Calculated properties

compound & symmetry & case & theory & remark & result & experiment \\
\hline
CoRhNi$_2$Cu$_2$ & Pmm2 & m/n superlattice, m = 1, n = 1 & PBEsol & - & mean distance from Rh to its 12 nearest neighbours 2.558 Å & - \\
HfZrCN & P3m1 & - & r2SCAN & - & formation energy -1.4 eV/atom & - \\
La$_2$Pt$_4$AlGeSi$_2$ & P4mm & m/n superlattice, m = 1, n = 1 & MS2 & - & density of states within about 0.4 eV of the Fermi level 0.511 states/eV per atom & - \\
WSeTe & - & 2D sheet, bilayer, parallel stacking, Te above a hollow site & optB86b-vdW & doubtful & ionization energy 5.5 eV & - \\
ordered Mg$_{0.5}$Cd$_{0.5}$O & P4/mmm & - & SevenNet-0 (machine-learned potential) & - & formation energy -1.8 eV/atom & - \\
MoSe$_2$ & - & 2D sheet & vdW-DF & - & electron affinity 4.0 eV & - \\
VGeSi & F222 & - & SevenNet-l3i5 (machine-learned potential) & - & volume 14 Å³/atom & - \\
ordered Ta$_2$Mo$_{0.5}$W$_{0.5}$Co & P4/nmm & m/n superlattice, m = 2, n = 2 & PBE & - & density of states within about 0.4 eV of the Fermi level 0.686 states/eV per atom; spin polarisation near the Fermi level 27.06 %; largest spin moment on one atom 1.072 μB & - \\
MnP-type PdSi & Pnma & - & r²SCAN+rVV10 & doubtful: it includes the strain energy of another functional's geometry & formation energy -0.5 eV/atom & formation enthalpy = -57.7 kJ/mol (298 K) \\
ordered Na$_{0.5}$Li$_{0.5}$Cl$_{0.5}$I$_{0.5}$ & R3m & - & PBE & - & formation energy -1.5 eV/atom & - \\
MoSSe & - & 2D sheet, 180°-twisted bilayer, Se-on-S stacking & PBE & doubtful & ionization energy 6.0 eV & - \\
Ga$_2$CO & R3m & - & PBEsol & - & formation energy -0.5 eV/atom & - \\
ZrCrN$_2$ & P4/mmm & - & PBEsol & - & density of states within about 0.4 eV of the Fermi level 0.384 states/eV per atom; spin polarisation near the Fermi level 27.17 %; largest spin moment on one atom 2.613 μB & - \\
GaSe & - & 2D sheet, bilayer, 180° twist, Se above a hollow site & LDA & - & calculated band gap 1.5 eV & - \\
BiSbSe$_2$Te & - & 2D sheet, bilayer, 0° twist, Se atop Se & PBE+D3(BJ) & - & lattice constant a 4.139 Å; mean distance to the nearest neighbour 2.899 Å; height between the outermost atoms 17.98 Å; spacing of the two layers' centres 10.73 Å & - \\
SrAl$_4$ & I4/mmm & - & AM05 & - & calculated band gap 0.0 eV & - \\
PtPdTe$_2$SeS & Pm & m/n superlattice, m = 1, n = 1 & PBE+D3(BJ) & - & density 8.874 g/cm³; mean distance to the nearest neighbour 2.544 Å; lattice constant a 4.812 Å; lattice constant b 3.875 Å; lattice constant c 6.700 Å; β of the conventional cell 90.10 ° & - \\
MnBi$_2$Te$_4$ & - & 2D sheet, 180°-twisted bilayer, Te-on-Bi stacking & LDA & doubtful & ionization energy 4.8 eV & - \\
MnP & Pnma & - & LDA & - & net magnetic moment 0.6 μB/atom & saturation moment per atom = 0.645 μB (MnP type, in a saturating field, ferromagnetic state; metamagnetic below 50 K) \\
HfZrTi2N4 & Cm & 1 + 1 superlattice & r2SCAN & - & volume 11 Å³/atom & - \\
Ag3Au3Sn2 & P-6m2 & - & PBEsol & - & formation energy -0.1 eV/atom & - \\
TiMoSe$_2$S$_2$ & P-6m2 & m/n superlattice, m = 2, n = 2 & GFN1-xTB (tight binding) & doubtful: it relaxed to a cell whose proportions differ from the given one's by over 8% & volume 19 Å³/atom & - \\
TaNb3C2N2 & Pmm2 & 1 + 1 superlattice & MACE-MPA-0 (machine-learned potential) & - & formation energy -0.8 eV/atom & - \\
MnFePtNi & R3m & - & PBEsol & not the ground state & volume 13 Å³/atom & - \\
rutile TiO$_2$ & - & - & WC & - & calculated band gap 1.8 eV & band gap = 3.0 eV (rutile) \\
ordered Ba$_{0.5}$Sr$_{0.5}$CaNCl & R3m & m/n superlattice, m = 2, n = 2 & PBE & - & density 3.755 g/cm³; mean distance to the nearest neighbour 2.664 Å; lattice constant a 3.822 Å; lattice constant c 84.72 Å; mean distance from Sr to its 3 nearest neighbours 2.580 Å; mean distance from Ba to its 3 nearest neighbours 2.683 Å & - \\
WS$_2$ & - & 2D sheet, 180°-twisted bilayer, S-on-W stacking & r²SCAN+rVV10 & - & ionization energy 5.5 eV & - \\
ordered Cs$_{0.5}$Rb$_{0.5}$CuS$_2$ & Amm2 & m/n superlattice, m = 3, n = 3 & PBEsol & - & volume 33 Å³/atom & - \\
ordered Pb$_2$CSi$_{0.5}$Ge$_{0.5}$ & Pm & m/n superlattice, m = 1, n = 1 & r2SCAN & doubtful: it includes the strain energy of another functional's geometry & formation energy 1.0 eV/atom & - \\
Bi$_2$Te$_3$ & - & 2D sheet, 2L, θ = 0°, Te aligned over a deeper Te atom & RPBE+D3 & - & electron affinity 3.7 eV & - \\
HfZrAlAsTe$_2$ & Pmm2 & m/n superlattice, m = 1, n = 1 & PBE & - & volume 23 Å³/atom & - \\
Bi$_2$Se$_3$ & - & 2D sheet, 2L, θ = 0°, Se aligned over a deeper Se atom & HSE06 & - & ionization energy 5.9 eV & - \\